The band of the rock of CH3 bonded to Si (mixed with the antisymmetric Si-C stretch of CH3 bonded to Si; the 3rd highest in wavenumber of 3 such; 2 modes per cell) at the reacting site before the step O-SiMe3* + AlMe3 → O-AlMe2* + SiMe4 (earlier: SiMe3(NMe2) binds at O-H and loses NMe2 as HNMe2) on low-cristobalite SiO2(101) (single-silanol coverage: 4.9 nm⁻²) (computational cell 1.6 nm² in area) was studied in rev-vdW-DF2 (remark: not checked against measurements; less sure, as it couples to atoms that were held), where its infrared intensity (per cell, field normal to the surface) equals 0.4 km/mol.
Within TASK, an N vacancy near the interface of SiO2 on the polar faces of Al0.25Ga0.75N (0.7 Å into the Al0.25Ga0.75N from interface 2, the N face, (000-1), of Al0.25Ga0.75N against SiO2, at a site bonded to 1 Al + 2 Ga + 1 Si) (remark: one site in one model; a metastable level in HSE06; the defect moves or rebonds away from this site; includes a wider rearrangement of the stack; its rebonding leaves an atom further out short of a bond; the same calculation in HSE06 missed its lab check) is found to have a transition level above valence band of Al0.25Ga0.75N (+3/+2) of 1.78 eV and a transition level above valence band of Al0.25Ga0.75N (+2/+1) of 0.37 eV.
A surface O atom (bonded to 3 Zr, and to O of the adsorbate; 0.6 Å below the adsorbate-free surface's top heavy atom) beside adsorbed atomic O on clean monoclinic ZrO2(-111) surface (surface coverage 0.75 nm⁻²) was studied in r2SCAN on r2SCAN+rVV10 geometries, where its Bader charge of O (ground state) equals -0.78 e.
Within RPBE on r2SCAN geometries, palladium diffusion by exchange with a vacancy in Ti3SiC2 (titanium silicocarbide) (P63/mmc, hexagonal) (replacing silicon, with a silicon-site vacancy as its partner) (remark: the same calculation in r2SCAN missed its lab check; diffusion in real samples may be far faster) is found to have an activation energy of diffusion with equilibrium vacancies (against bulk Si) of 2.69 eV.
N on O's site next to Zn on Sn's site in rutile SnO2 (P42/mnm) (in its lowest form at each charge) was studied in HSE06 hybrid DFT (remark: not checked against measurements), where its relaxation volume (charge +2, Fermi level at the valence band top) equals 6.4 Å³ and its relaxation volume (charge +2, Fermi level at the conduction band bottom) equals 24.0 Å³.
K(Si) in TiSi2 (titanium disilicide) (Fddd, orthorhombic) (chemical potentials bounded by the elemental phases or spontaneous vacancy formation, competing compounds not considered) was studied in optB86b-vdW on r2SCAN geometries (remark: not checked against measurements), where its solution energy (Ti-rich, K from bulk K) equals 4.37 eV and its solution energy (Si-rich, K from bulk K) equals 5.19 eV.
an O vacancy near the interface of Al2O3 on 4H-SiC(0001) (0.8 Å into the amorphous Al2O3 from interface 1, the Si face, (0001), of 4H-SiC against Al2O3) was studied in TASK (remark: one site in one model; a metastable level in HSE06; a lower structure may be missing; the same calculation in HSE06 missed its lab check), where its transition level above valence band of 4H-SiC (+2/+1) equals 0.69 eV.
Within LAK on r2SCAN geometries, an O atom (bonded to 2 In and 1 Zn; to 3 In and 1 Zn without the defect; 3.09 Å from the defect) at interstitial H (charge -1; as H on metal; nearest metals Zn at 1.7 Å, In at 1.9 Å, Zn at 2.9 Å, Zn at 3.4 Å and Ga at 3.5 Å) in non-crystalline In–Ga–Zn oxide with [In]:[Ga]:[Zn] = 2:1:3 (remark: such values missed their lab check; a learned potential made the glass; usually not the lowest form at this charge; includes a lasting rearrangement of the glass) is found to have a quadrupole coupling C_Q of ¹⁷O of 3.32 MHz.
substitutional Ru on the Ti site in amorphous Ti42Si8N50 (site average) was studied in RPBE on r2SCAN geometries (remark: not checked against measurements; a learned potential made the glass; some hops don't start from their lowest state; some hops differ from the host atom's; sites were chosen for an easy hop of the host's atom), where its binding energy to a neighbouring Ti vacancy (positive if they attract) equals 0.15 eV.
CHCHCCCH* dissociation into C2H2* and CHCC* on the Co/Si-terminated CoSi2(110) surface was studied in optB88-vdW//rev-vdW-DF2 (remark: not checked against measurements; the surface itself rearranges), where its reaction energy (each species adsorbed separately) equals 0.31 eV.
Within PBEsol on HSE06 geometries, the H(i)–Ti(Mg) pair in periclase (magnesia) (charge 0, spin 1/2, about Cs symmetry, nucleus: Ti with 1 H at 1.62 Å and 6 O at 2.15 to 2.18 Å, part of the defect and with the most spin) (remark: transition-metal guests' couplings missed their lab check; much of the isotropic part may be the PAW potential's error; the orbital term is left out, and may be large) is found to have an isotropic ⁴⁷Ti hyperfine coupling a of 35.7 MHz.
Within optB86b-vdW, a 5-layer WS2 slab with the stacking sequence AbA-CaC-AcA-CaC-AbA (stacking listed bottom to top, anions in uppercase) (remark: not checked against measurements; this method probably binds layers somewhat too strongly) is found to have an interlayer binding energy (per interface) of 25.25 meV/Å².
a single oxygen vacancy with an added NH unit near the amorphous SiO2/amorphous InGaZnO4 heterointerface (distance from interface 1 into the amorphous InGaZnO4: 2.2 Å) was studied in HSE06 hybrid DFT (remark: one site in one model; the passivant doesn't stay bonded at the defect; includes a wider rearrangement of the stack; an unsure charge correction; this method missed its lab check), where its transition level above valence band of amorphous InGaZnO4 (+5/0) equals 1.62 eV.
Within r2SCAN meta-GGA, a substitutional carbon defect (C_Si) near the SiO2-on-SiC interface (4H polytype, (11-20) plane) (in 4H-SiC at 0.9 Å from interface 1, a (3C, 1O)-coordinated site) (remark: one site in one model; shallow levels aren't counted) is found to have a stable charge with the Fermi level at the VBM of 4H-SiC of 0.00 e and a stable charge with the Fermi level at the CBM of 4H-SiC of -1 e.
Within HSE06 ΔSCF on r2SCAN+rVV10 geometries, an O atom (bonded to 2 H, and to Hf of the surface; donating an H bond to O) of intact adsorbed H2O on HfO2(001) (monoclinic, aminated, 3.8 bridging NH2 + 3.8 bridging OH per nm²) (surface coverage 0.95 nm⁻²) (remark: its lab check passed, but had no case like this; the surface is metastable, as it has a lower form; at best metastable, as a reacted form is lower) is found to have a core-level O 1s binding energy (from the vacuum level of the adsorbate-free surface, calibrated to one measured line) of 538.64 eV and a core-level O 1s binding-energy shift (relative to the substrate's own line) of 3.95 eV.
chemisorbed H on stepped Rh(211) (weakest-bound H at 9.9 atoms/nm² (7/cell), most stable site, others still adsorbed) was studied in rev-vdW-DF2, where its largest displacement of a host atom (in the cell, from all its H atoms together) equals 0.08 Å and its strain energy of the host lattice (in the cell, from all its H atoms together) equals 0.10 eV.
the homogeneous gas-phase protolytic reaction between HfCl2I2 and HI producing HfClI3 and HCl was studied in PW6B95-D3(BJ)//ωB97X-D3(BJ) (remark: the same calculation in ωB97M-V missed its lab check on activation energies), where its activation enthalpy at 298 K (from separated reactants, singlet path) equals 32.5 kJ/mol.
Within HSE06 hybrid DFT, Rh(Hf) in ordered Hf0.5Zr0.5O2 (Pc, monoclinic) (polar orthorhombic phase, Hf and Zr in alternate (001) planes, charge +1, spin 1, about C1 symmetry, nucleus: Zr with 7 O at 2.06 to 2.28 Å, 3.64 Å from the atom with the most spin) (remark: not checked against measurements; the sign means little, as η is near 1) is found to have a quadrupole coupling eQVzz/h of ⁹¹Zr of 16.1 MHz and a field-gradient asymmetry η of 0.91.
Within r2SCAN meta-GGA, an O atom (bonded to 1 In, 1 Ga and 1 Zn; 2.91 Å from the defect) at an O vacancy with one H 3.1 Å away (charge -1; as H on metal; the missing O was bonded to 1 Ga and 2 Zn; the metals nearest to the vacant site are Zn at 1.6 Å, Ga at 1.6 Å, Zn at 2.2 Å, Zn at 2.6 Å and In at 3.3 Å) in non-crystalline In–Ga–Zn oxide with [In]:[Ga]:[Zn] = 2:1:1 (remark: not checked against measurements; a learned potential made the glass; the structure isn't a minimum in HSE06; it may ionize in a larger cell; metals trap two of the electrons, and in HSE06 such forms are almost never as stable as charge +1; without the cell's charged background, about 0.2 eV higher per unit of positive charge; with the core hole its sign may differ) is found to have an initial-state O 1s binding-energy shift (relative to its element's mean in the defect-free film) of -0.30 eV and an initial-state O 1s binding-energy shift (relative to the same atom without the defect) of -0.14 eV.
The F(i)–Mg(Zn) pair in InGaZnO4 (indium gallium zinc oxide) (P2/m, monoclinic) (cation-ordered structure, total magnetic moment 2 μB for q = +1 and 1 μB for q = 0, metastable configuration at q = 0) was studied in HISS (remark: the same atoms are lower as another defect; the spin is unsure; from an extrapolated curve; such barriers missed their lab check, and real ones can be far lower), where its classical capture barrier from the configuration-coordinate curves (electron capture at charge +1) equals 0.66 eV, its Marcus capture barrier (electron capture at charge +1) equals 0.53 eV, its classical capture barrier from the configuration-coordinate curves (hole capture at charge 0) equals 0.04 eV and its Marcus capture barrier (hole capture at charge 0) equals 0.04 eV.
An O atom (bonded to 1 In, 1 Ga and 1 Zn; to 1 In and 2 Zn without the defect; 3.52 Å from the defect) at interstitial H (charge -1; as a hydroxyl; nearest metals Zn at 2.3 Å, Zn at 2.4 Å, Ga at 2.6 Å, In at 2.6 Å and In at 3.0 Å) in non-crystalline In–Ga–Zn oxide with [In]:[Ga]:[Zn] = 1:3:2 was studied in LAK on r2SCAN geometries (remark: such values missed their lab check; a learned potential made the glass; metals trap two of the electrons, and in HSE06 such forms are almost never as stable as charge +1), where its quadrupole coupling C_Q of ¹⁷O equals 3.30 MHz.
A kink in the A step (close-packed, with a square microfacet) on the (111) surface of Ir (Fm-3m) (unreconstructed, from the vicinal (9 7 13) surface with kinks 6.8 Å apart and terraces 9.1 Å wide) was studied in DFT (PBEsol) (remark: the same calculation in r2SCAN+rVV10 missed its lab check; not converged with the slab's thickness or the k-mesh), where its kink formation energy equals 283 meV, its mean distance between thermal kinks (estimated at 25 °C for independent kinks) equals 8100 nm, its mean distance between thermal kinks (estimated at 200 °C for independent kinks) equals 140 nm and its mean distance between thermal kinks (estimated at 400 °C for independent kinks) equals 18 nm.
gaseous CoMe(CO)3 (name: tricarbonyl(methyl)cobalt) was studied in CCSD(T)//ωB97X-D3(BJ) (remark: not checked against measurements; a ground state's spin is unsure), where its vertical electron affinity equals 0.75 eV.
A Ga atom (neighbours O at 1.79, 1.83, 1.89 and 1.99 Å; nearest metal Zn at 2.76 Å; 2.69 Å from the defect) at an O vacancy (charge +2; the missing O was bonded to 2 Ga and 1 Zn; nearest metals Ga at 1.8 Å, Zn at 2.5 Å, Ga at 2.6 Å, Ga at 2.7 Å and Ga at 3.4 Å) in amorphous Ga-Zn-O with Ga:Zn = 1:1 was studied in r2SCAN meta-GGA (remark: such values missed their lab check; a learned potential made the glass; includes a lasting rearrangement of the glass), where its quadrupole coupling C_Q of ⁷¹Ga equals -17.3 MHz and its field-gradient asymmetry η equals 0.43.